Computed values

formula  space group  case  theory  remark  result  experiment
amorphous InGaZnO4 of low density (5.24 g/cm³)  -  O atom (bonded to 3 In; 2.96 Å from the defect) at an O vacancy holding one H (charge -1; as H on metal; the missing O was bonded to 1 In and 2 Zn; nearest metals In at 1.7 Å, Zn at 1.8 Å, Zn at 1.9 Å, Zn at 2.5 Å and Zn at 3.2 Å)  LAK on r2SCAN geometries  such values missed their lab check; a learned potential made the glass; metals trap two of the electrons, and in HSE06 such forms are almost never as stable as charge +1  ¹⁷O quadrupolar coupling constant C_Q 4.49 MHz  -
initially bare Ni(110), after adsorbing 8.8 H per nm²  -  0.68 nm² cell  r2SCAN+rVV10  its electronic state is in doubt; this method missed its lab check on level shifts  vacuum level relative to the Fermi level 4.48 eV; work function change relative to the unmodified surface 0.17 eV  -
a-InGaO (In:Ga = 3:1)  -  metal atom (of those within 4 Å) whose 1s level changes most at an O vacancy (charge +2)  r2SCAN ΔSCF  not checked against measurements; a learned potential made the glass; without the cell's charged background, about 0.2 eV higher per unit of positive charge; some sites include a lasting rearrangement of the glass  mean shift in In 3d core-electron binding energy (ΔCEBE) across the 7 sites whose first coordination shell is 5 O, measured from the In average in the defect-free film 0.20 eV; mean shift in In 3d core-electron binding energy (ΔCEBE) across the 3 sites whose first coordination shell is 6 O, measured from the In average in the defect-free film 0.34 eV  -
Cu (111), bare  -  tetrakis(ethylmethylamido)hafnium adsorbed on a full inhibitor layer of butylphosphonic acid (bound by BuPO3H2 → PC4H10O3* + ½ H2; 5.4 per nm²), cell footprint 1.48 nm², gas pressure set to 10 Pa  transition-state theory on optB88-vdW//r2SCAN+rVV10  not checked against measurements; with estimated vibrations  common logarithm of the fraction of sites occupied by the intact molecule at equilibrium at 250 °C, disregarding reactions -9.5  -
NH2/H-terminated Si(100)-(2×1) (one of each per dimer, all NH2 on one side of the row)  -  etch step (*Si)2(*SiH)Si(NH2) + HBr(g) → (*Si)2(*SiH)SiBr + NH3(g) (HBr replacing NH2), 1.18 nm² surface cell  HSE06-D3(BJ)//r2SCAN+rVV10  its k-points omit Γ, so the gap may be too wide  calculated thin-slab bandgap (before the etch step, surface states included) 1.96 eV; vacuum-referenced highest occupied eigenvalue of the slab prior to the step -4.84 eV; lowest unoccupied level of the slab relative to the vacuum level before reaction -2.87 eV; calculated thin-slab band gap including surface states after the reaction step and removal of any gaseous product 2.00 eV; position of the slab's highest occupied electronic level after the step and loss of any gaseous product (vacuum level set to zero) -5.16 eV; lowest unoccupied orbital energy ε_LUMO of the slab relative to E_vac (post-step, any volatile product removed) -3.16 eV  -
one Sc atom on a perfect, vacancy-free 1H-MoSe2 ML sheet (freestanding)  -  -  r2SCAN+rVV10  not checked against measurements; a trap on the path costs more to leave; assumes that the spin changes freely  penetration barrier through the sheet from the landing site 1.16 eV  -
α-cristobalite SiO2(101) with 4.9 single silanols per nm²  -  etch step (*O)GeF3 + HF(g) → *OH + GeF4(g) (HF breaking the last Ge-O back bond; once the site has reacted with 2 HF; Ge in place of the reacting Si atom; the site also has a dative bond to *OH), 1.63 nm² cell  HSE06-D3(BJ)//r2SCAN+rVV10  not checked against measurements; the reference surface relaxed to a lower form  reactant adsorption energy (negative if bound) -0.50 eV; relative energy of the separated products (separated reactants = 0) 0.27 eV; reaction energy E_rxn (separated reactants to separated products, best of the sites sampled) 0.23 eV  -
amorphous In-Ga-Zn oxide (In:Ga:Zn = 4:2:3)  -  Zn atom (bonded to 5 O; 3.40 Å from the defect) at an O vacancy (charge +2; the missing O was bonded to 2 In and 1 Ga; nearest metals In at 2.3 Å, In at 2.3 Å, Ga at 2.4 Å, Zn at 2.6 Å and Zn at 3.4 Å)  LAK on r2SCAN geometries  such values missed their lab check; a learned potential made the glass  ⁶⁷Zn quadrupolar coupling constant C_Q 13.3 MHz  -
β-Si3N4  P63/m  Re on Si's site  HSE06  spin-orbit coupling matters here, and is left out; less sure for a partly filled d or f shell; the host's gap may be too narrow  trap level Et − Ev (2+/+) 0.78 eV; trap depth Ec − Et (2+/+) 4.99 eV; trap level Et − Ev (+/0) 2.16 eV; trap depth Ec − Et (+/0) 3.60 eV; trap level Et − Ev (0/-) 3.47 eV; trap depth Ec − Et (0/-) 2.30 eV  -
zinc-blende GaAs  -  Ga-site Zn, defect charge -1, conc. 1E20 cm-3, temp. 300 K, relaxation-time approx., w/o free-carrier scattering  r2SCAN + T-matrix and Boltzmann transport  this method missed its lab check on dopants that give free carriers; the defect's scattering is probably a little low; the change in the bonds probably reaches beyond the atoms calculated  frequency below which phonons carry 50% of the heat 1.7 THz; MFP at the 50% point of the phonon thermal conductivity accumulation function 200 nm  -
bare (0001)-oriented ruthenium surface  -  surface Ru atom (bonded to 9 Ru, and to C of the adsorbate; level with the adsorbate-free surface's top heavy atom; one of 3 alike) beside intact adsorbed CH3, θ = 0.99 nm⁻²  PBEsol ΔSCF on r2SCAN+rVV10 geometries  -  Ru 3d5/2 core-level binding energy relative to EF (calibrated against one experimental peak) 279.80 eV; XPS chemical shift of Ru 3d5/2 from the substrate component -0.19 eV  -
tetragonal Ti2Rh  I4/mmm  -  r2SCAN  -  cell parameter a 3.050 Å; unit-cell edge length c 9.811 Å  a = 3.06, c = 9.81 Å (MoSi2 type, alloy with 30 at.% Rh)
fluorinated β-Ga2O3 (010) surface with an F coverage of 11.6 nm⁻²  -  ligand transfer F* + AlCl2(CH3) → Cl* + AlFCl(CH3), which hands Cl to a top Ga atom (originally bonded to 3 F and 2 O), 1.37 nm² surface cell  ωB97M-V//r2SCAN+rVV10  r2SCAN+rVV10 missed its lab check on barriers; a higher saddle may lie on the way; a lower path may exist; the surface is metastable, as it has a lower form  intrinsic barrier from the adsorbed state 0.75 eV; ETS − E_separated reactants -1.80 eV; backward barrier from the adsorbed product state 0.74 eV; maximum energy climb along the path through desorption, from any state to a later one 1.92 eV  -
AlMe3 adsorbed on zinc-blende ZnS(110), with one H2S for each top Zn, a third of them split into SH and H  -  coverage 0.82 × 10¹⁴ cm⁻², molecular state  RPBE-D3//r2SCAN+rVV10  not checked against measurements  binding energy relative to ½ Al2Me6(g) (negative = more stable than the free dimer) -0.43 eV  -
SiH adspecies on the Si termination of Mo3Si(110)  -  -  optB88-vdW//rev-vdW-DF2  the same calculation in rev-vdW-DF2 missed its lab check; some starts fell apart, so it may be short-lived  energy of formation from SiH4(g) and H2(g) -0.55 eV  -
the gas-phase dissociation PtOBr → PtBr + O  -  -  r2SCAN-D4//ωB97X-D3(BJ)  not checked against measurements; a ground state's spin is unsure  BDE at 0 K 4.68 eV  -